First-principles data

Q: What does r2SCAN+rVV10 give for Au2KTe2Tl [P-3m1, No. 164]?
A: The V/N is 29.8 Å³/atom.

Q: What does r2SCAN+rVV10 give for Ag2AsPSe4 [P1, No. 1]?
A: The hole eff. mass (3° from [1−1−1]) is 0.71 m_0, the hole eff. mass (3° from [101]) is 1.2 m_0 and the hole eff. mass (25° from [110]) is 2.3 m_0.

Q: What does r²SCAN give for Cu2Ti2Zn [Cmmm, No. 65]?
A: The mean Ti Bader volume is 11.5 Å³, the mean Cu Bader volume is 14.5 Å³ and the mean Zn Bader volume is 17.2 Å³.

Q: What does r2SCAN+U give for Cd2MnNbO6 [C2/m]?
A: The electron mass parallel to the c-axis is 0.63 m_0 and the electron effective mass along b is 0.64 m_0.

Task: estimate the r²SCAN result for B6O12TeZn4 [I-43m, No. 217].
Answer: second-order elastic constant C11 288 GPa, second-order elastic constant C12 140 GPa and second-order elastic constant C44 98.8 GPa

Q: What does r2SCAN+U give for Br6CeFr2Li [Fm-3m, No. 225]?
A: The absolute local spin moment on Ce including SOC is 0.99 μB and the spin contribution to the total magnetic moment with SOC is 0.99 μB per formula unit.

Task: estimate the r²SCAN result for CoGa4La [Cmcm, No. 63].
Answer: plasma frequency 4.25 eV, RMS Fermi velocity 5.87 ×10⁵ m/s, bulk resistivity × electron mean free path 16.9 ×10⁻¹⁶ Ω m², ω_p,min 2.67 eV, largest principal plasma frequency 5.37 eV and resistivity scaling figure of merit ρλ for the best axis 10.3 ×10⁻¹⁶ Ω m²

Q: What does r²SCAN give for Y2NiIrAl [Imm2]?
A: The hyperbolic bandwidth is 0.00 eV and the average interband ε₂ between 800 and 2500 nm is 32.

Q: What does r²SCAN give for the 99Ru nuclear gamma resonance (NGR) spectrum of Al2Ru3Zr [P4/mmm, No. 123]?
A: The ⟨δ⟩ relative to Ru metal is -0.32 mm/s.

Task: estimate the r²SCAN result for AuTa4 [Fmmm, No. 69].
Answer: ΔH_f -0.05 eV per atom

Q: What does r²SCAN give for V8Mo3 [C2/m]?
A: The mean V Bader volume is 12.0 Å³ and the mean Mo Bader volume is 18.7 Å³.

Task: estimate the r2SCAN+U result for Ba4CrNb3O12 [Im-3m, No. 229].
Answer: density of states at the Fermi level 0.19 per eV per atom